PBEsol run on Rb2SF4Cl2 in I4/m, #87 finished: mean electronic relative permittivity = 2.554, long-wavelength refractive index (mean over directions) = 1.598, birefringence (extraordinary less ordinary index) = 0.258, lowest optical phonon at the zone centre (negative if imaginary) = -27.85 cm⁻¹
PBEsol run on Mg3Cd2HgS6 in C2/m finished: mean electronic relative permittivity = 6.043, long-wavelength refractive index (mean over directions) = 2.458
r2SCAN run on YAcRb2Te3S in Pm, #6 finished: mean electronic relative permittivity = 5.115, long-wavelength refractive index (mean over directions) = 2.262
PBEsol run on CsHO in Cmc2_1, #36 finished: mean electronic relative permittivity = 3.119, long-wavelength refractive index (mean over directions) = 1.766
r2SCAN run on AlNaSTe in I2_12_12_1, #24 finished: mean electronic relative permittivity = 4.601, long-wavelength refractive index (mean over directions) = 2.145
r2SCAN run on PbNa2GeTe3Se in Cm, #8 (remark: doubtful) finished: mean electronic relative permittivity = 9.162, long-wavelength refractive index (mean over directions) = 3.027
PBEsol run on BaGe2Te3 in P-3m1, #164 (remark: doubtful) finished: mean electronic relative permittivity = 20.25, long-wavelength refractive index (mean over directions) = 4.500
r2SCAN run on AlLuIn2Se6 in R3, #146 (remark: doubtful) finished: mean electronic relative permittivity = 8.946, long-wavelength refractive index (mean over directions) = 2.991
PBEsol run on AgYTe2 in P-42_1m, #113 (remark: doubtful) finished: mean electronic relative permittivity = 12.11, long-wavelength refractive index (mean over directions) = 3.480
PBEsol run on In2ThF6 in P-62m, #189 finished: mean electronic relative permittivity = 3.789, long-wavelength refractive index (mean over directions) = 1.947
PBEsol run on BaNiO3 (barium nickelate) in P6_3mc, #186, under biaxial strain of +2% in the (0001) plane, other dimensions fixed (remark: doubtful) finished: mean electronic relative permittivity = 6.160, long-wavelength refractive index (mean over directions) = 2.482
r2SCAN+D3(BJ) run on NbTaLa2O8 in Cm, #8 finished: mean electronic relative permittivity = 4.854, long-wavelength refractive index (mean over directions) = 2.203
PBEsol run on CsFrAt2 in P4/mmm, #123 finished: mean electronic relative permittivity = 3.969, long-wavelength refractive index (mean over directions) = 1.992, birefringence (extraordinary less ordinary index) = 0.000
PBEsol run on Zn6ZrO8 in Fm-3m (remark: doubtful) finished: mean electronic relative permittivity = 5.168, long-wavelength refractive index (mean over directions) = 2.273
SOGGA run on In4Ca2S5O3 in Cm, #8 (remark: doubtful) finished: mean electronic relative permittivity = 6.020, long-wavelength refractive index (mean over directions) = 2.454
r2SCAN+D4 run on Ag3InGa2O6 in C2/m (remark: doubtful) finished: mean electronic relative permittivity = 5.448, long-wavelength refractive index (mean over directions) = 2.334